Computed values

1. tetragonal AsOCl in P4/nmm: rev-vdW-DF2 computed energy gap 1.72 eV
2. Rb3WO3F3 in R3: r²SCAN+D3(BJ) average high-frequency dielectric constant 2.410, mean long-wavelength refractive index 1.552, extraordinary minus ordinary refractive index -0.058
3. Zr4V3CrGe4 in C2/m, at 10 GPa: GGA-PBEsol (remark: without LO-TO splitting) ω_max(Γ) 342 cm⁻¹
4. tetragonal PdPtAgGa in I4/mmm, under biaxial strain of +2% in the (001) plane, other dimensions fixed: r2SCAN meta-GGA DOS within ~0.2 eV of EF 0.284 states/eV per atom, strain energy per atom 12.36 meV per atom, ⟨σ∥⟩ (tension positive) 6.038 GPa
5. Cd2HfO4 in C2/m, +2.25% biaxial strain in the (001) plane: r2SCAN meta-GGA computed min. direct gap 2.225 eV
6. trigonal Ga2AlAs3 in P3m1, under 2 GPa pressure: r2SCAN meta-GGA softest optical mode frequency at q = 0 (negative if unstable) 58.51 cm⁻¹, isotropic average of the lattice thermal conductivity tensor at 300 K 41.56 W m⁻¹ K⁻¹, in-plane (⊥ c) lattice thermal conductivity at 300 K 45.09 W m⁻¹ K⁻¹, Tr(κL)/3 at 300 K with zero isotopic mass variance 42.25 W m⁻¹ K⁻¹
7. Ca4Ni3PtGa2 in Cm: PET-OMat-S (machine-learned potential) VRH shear modulus G 31.10 GPa, Young's modulus E in the Hill approximation 80.04 GPa, maximum phonon frequency at Γ (simulation cell) 230.3 cm⁻¹, mixing energy relative to Ca2Ni2Ga and Ca2Pt2Ga in the Immm structure -7.943 meV per atom, VRH Poisson's ratio 0.287, polycrystalline P-wave velocity 4.330 km s⁻¹
8. tetragonal CaCdGa3 in I-4m2: AM05 formation enthalpy -0.34 eV atom⁻¹
9. trigonal MoSeTe in P3m1: r²SCAN+rVV10 (remark: without LO-TO splitting) ω_max(Γ) 287 cm⁻¹
10. SrHgC2O6 in R-3: r2SCAN meta-GGA formation enthalpy -1.74 eV atom⁻¹
11. tetragonal Rb2Ba2BiSb in P-4m2: PBE0 bulk modulus 18 GPa
12. trigonal Hg3ZnS3Se in P3m1: MACE-MPA-0 (machine-learned potential) formation enthalpy -0.28 eV atom⁻¹
13. monoclinic K3CuAg2C6 in C2/m: r2SCAN meta-GGA average volume per atom 23.4 A^3/atom
14. tetragonal Li2TlGaSe4 in I-4: GGA-PBEsol computed min. direct gap 1.305 eV
15. orthorhombic Ga5P2As2Sb in Imm2: r2SCAN meta-GGA average volume per atom 22.8 A^3/atom
16. orthorhombic Nb6Cu3Ag in Amm2, under biaxial strain of -2.25% in the (010) plane, other dimensions fixed: GGA-PBEsol (remark: without LO-TO splitting) ω_max(Γ) 270 cm⁻¹
17. Ni7Al in I4/mmm, -0.75% biaxial strain in the (100) plane: GGA-PBEsol magnetization M 0.32 μB per atom
18. RbSnH in P21/m: PBEsol+SOC CBM effective mass 0.14 m_0
19. tetragonal HfSnO4 in P-42_1m, (2+2) SL: HSE06 hybrid DFT computed energy gap 4.41 eV
20. Ba2Pt in R-3m: GGA-PBEsol DOS within ~0.4 eV of EF 0.608 states/eV per atom
21. monoclinic AlNbO4 in P2/c: TASK CBM effective mass 1.65 m_0
22. MgV2Rh3 in P4/mmm: r2SCAN meta-GGA out-of-plane (c-axis) ρλ product 12.12 10⁻¹⁶ Ω m²
23. rhombohedral ZnCrO3 in R-3: GGA-PBEsol polycrystalline transverse sound velocity 2.478 km s⁻¹, ΘD (elastic) 392.0 K
24. tetragonal RbSrH2F in P4/mmm: HSE06 hybrid DFT (remark: without LO-TO splitting) ω_max(Γ) 1080 cm⁻¹